Calculated properties

With DFT-r2SCAN, we obtain for LiMgAlH6 (space group P321) (calculated at 600 K) a frequency below which heat is carried in 100 nm grains (50%) of 102 cm-1 and a frequency below which heat is carried in 100 nm grains (90%) of 201 cm-1.
With DFT-r2SCAN, we obtain for SrCaZnP2 (space group Cmc21) (calculated at 300 K) a frequency below which heat is carried in 100 nm grains (50%) of 68 cm-1 and a frequency below which heat is carried in 100 nm grains (90%) of 152 cm-1.
Calculations on CaMg2ZnF8 (space group Cmmm) (calculated at 300 K) with DFT-r2SCAN yield a frequency below which heat is carried in 100 nm grains (50%) of 102 cm-1 and a frequency below which heat is carried in 100 nm grains (90%) of 268 cm-1.
Calculations on CdZnSn2As4 (space group I-4) (calculated at 600 K) with r2SCAN+rVV10 yield a frequency below which heat is carried in 100 nm grains (50%) of 42 cm-1 and a frequency below which heat is carried in 100 nm grains (90%) of 104 cm-1.
With r2SCAN+U, we obtain for CaFe2Si4O12 (space group C2) (calculated at 600 K) a frequency below which heat is carried in 100 nm grains (50%) of 90 cm-1 and a frequency below which heat is carried in 100 nm grains (90%) of 405 cm-1.
With DFT-r2SCAN, we obtain for orthorhombic lead bismuth niobate (calculated at 300 K) a frequency below which heat is carried in 100 nm grains (50%) of 128 cm-1 and a frequency below which heat is carried in 100 nm grains (90%) of 525 cm-1.
Calculations on CsGaS2-mC16 (space group C2/c) (calculated at 300 K) with r2SCAN+rVV10 yield a frequency below which heat is carried in 100 nm grains (50%) of 120 cm-1 and a frequency below which heat is carried in 100 nm grains (90%) of 219 cm-1.
Calculations on Na5Tm4Si4O16F (space group I-4) (at 300 K) with DFT-r2SCAN yield a frequency below which heat is carried in 100 nm grains (50%) of 56 cm-1 and a frequency below which heat is carried in 100 nm grains (90%) of 226 cm-1.
With DFT-r2SCAN, we obtain for CuAlGeS4 (space group I-4) (calculated at 300 K) a frequency below which heat is carried in 100 nm grains (50%) of 61 cm-1 and a frequency below which heat is carried in 100 nm grains (90%) of 109 cm-1.
Calculations on chalcopyrite BeGeP2 (calculated at 300 K) with DFT-r2SCAN yield a frequency below which heat is carried in 100 nm grains (50%) of 110 cm-1 and a frequency below which heat is carried in 100 nm grains (90%) of 282 cm-1.
With r2SCAN+rVV10, we obtain for Ba2ZnBiAs (space group P21/m) (calculated at 300 K) a frequency below which heat is carried in 100 nm grains (50%) of 36 cm-1 and a frequency below which heat is carried in 100 nm grains (90%) of 79 cm-1.
With r2SCAN+U, we obtain for inverse spinel copper ferrite (space group Imma) (calculated at 600 K) a frequency below which heat is carried in 100 nm grains (50%) of 89 cm-1 and a frequency below which heat is carried in 100 nm grains (90%) of 264 cm-1.
With r2SCAN+U, we obtain for BaV(SO4)2 (space group R-3) (calculated at 300 K) a frequency below which heat is carried in 100 nm grains (50%) of 63 cm-1 and a frequency below which heat is carried in 100 nm grains (90%) of 181 cm-1.
With r2SCAN+U, we obtain for spessartine (Mn3Al2Si3O12) (calculated at 600 K) a frequency below which heat is carried in 100 nm grains (50%) of 72 cm-1 and a frequency below which heat is carried in 100 nm grains (90%) of 451 cm-1.
With r2SCAN+U, we obtain for BaMn2O4 (space group P21/m) (at 300 K) a frequency below which heat is carried in 100 nm grains (50%) of 160 cm-1 and a frequency below which heat is carried in 100 nm grains (90%) of 398 cm-1.
With r2SCAN+rVV10, we obtain for BeIn2Se4 (space group I-42m) (calculated at 600 K) a frequency below which heat is carried in 100 nm grains (50%) of 42 cm-1 and a frequency below which heat is carried in 100 nm grains (90%) of 78 cm-1.